Calculations on LaCeBr6 (P-6) with GGA-PBEsol yield a largest single-site spin moment (m_max) of 0.955 Bohr magnetons.

Calculations on the neutral Al vacancy (V_Al) in lanthanum aluminate (LaAlO3) (Imma) (40-site supercell) with GGA-PBEsol yield a largest single-site spin moment (m_max) of 0.225 Bohr magnetons.

With GGA-PBE, we obtain for Mn2HgS3 (Imm2) a largest single-site spin moment (m_max) of 4.222 Bohr magnetons.

With DFT-LDA, we obtain for Sr2LaRuO6 (R-3) a largest single-site spin moment (m_max) of 1.477 Bohr magnetons.

Calculations on LiMgFe4O8 (F-43m) with HSE (remark: not the ground state; doubtful: the run may have ended in a false, metastable or unconverged electronic or spin state) yield a largest single-site spin moment (m_max) of 1.233 Bohr magnetons.

Calculations on the (111) surface of GdTl3 (Pm-3m) (5.5 Å film) with GGA-PBEsol yield a largest single-site spin moment (m_max) of 7.397 Bohr magnetons.

Calculations on Ge8CoSi23 (I-42m) with r²SCAN (remark: doubtful) yield a largest single-site spin moment (m_max) of 0.754 Bohr magnetons.

Calculations on a (100)-oriented CaCoNiAs2 surface (I-4m2) (t_film = 6.0 Å) with WC (remark: doubtful) yield a largest single-site spin moment (m_max) of 0.001 Bohr magnetons.

Calculations on a sheet of VSn2S6 (C2/m) (2 layers) with GGA-PBE yield a largest single-site spin moment (m_max) of 1.006 Bohr magnetons.

Calculations on the neutral S vacancy (V_S) in Hf3SSe5 (P3m1) (63-site supercell) with r2SCAN+rVV10 yield a largest single-site spin moment (m_max) of 0.000 Bohr magnetons.

With HSE, we obtain for the (010) surface of LiCoF4 (P21/c) (7.2 Å film) (remark: not the ground state) a largest single-site spin moment (m_max) of 3.050 Bohr magnetons.

With r²SCAN, we obtain for the neutral Sc vacancy (V_Sc) (site 2 of 2) in Sc2GaAlN4 (I-4) (32-site supercell) a largest single-site spin moment (m_max) of 0.170 Bohr magnetons.

Calculations on MnAlO3 (P-1) with PBE+U yield a largest single-site spin moment (m_max) of 3.725 Bohr magnetons.

Calculations on a nanosheet of GeCr2SiSe6 (R3) (1L) with rVV10 yield a largest single-site spin moment (m_max) of 2.840 Bohr magnetons.

With GGA-PBE, we obtain for HCu2PO5 (Pnnm) a largest single-site spin moment (m_max) of 0.654 Bohr magnetons.

Calculations on manganese sulfide (MnS) (R-3m) with PBEsol+U yield a largest single-site spin moment (m_max) of 4.485 Bohr magnetons. Measurements on MnS (α, Fm-3m) find an ordered moment of 5 μB (for Mn, low temperature, neutron diffraction).